DFT results

MgIrIn₂(001) slab (#63) by r2SCAN meta-GGA -> surface energy 1.05 J/m²
Hf₃O(0001) slab (#167) by r2SCAN meta-GGA -> surface energy 2.02 J/m²
Ti₃Mo₃B₄(131) slab (#38) by r2SCAN meta-GGA -> surface energy 3.13 J/m²
Y₃Rh₆Ga₅(010) slab (#59) by r2SCAN meta-GGA -> surface energy 1.53 J/m²
Mg₄NiIn(010) slab (#71), without spin polarization by r2SCAN meta-GGA -> surface energy 0.78 J/m²
Ba₂Mg₃Si₄(201̄) slab (#12) by r2SCAN meta-GGA -> surface energy 0.63 J/m²
Tm₄RhAg(111) slab (#216) by r2SCAN meta-GGA -> surface energy 1.11 J/m²
Au2InTe3 (Cc), (13-3) surface by r2SCAN+rVV10 -> surface energy 0.38 J/m²
BaRhSn(102) slab (#62) by r2SCAN meta-GGA -> surface energy 0.60 J/m²
orthorhombic ZnSnN2 (Pna21), (210) surface by r2SCAN+rVV10 -> surface energy 1.89 J/m²
Ra₃ZnO₄(0001) slab (#167) by r2SCAN meta-GGA (remark: may be polar) -> surface energy 0.67 J/m²
dolomite CaMg(CO₃)₂(101̄7) slab (#148) by r2SCAN+rVV10 -> surface energy 0.87 J/m²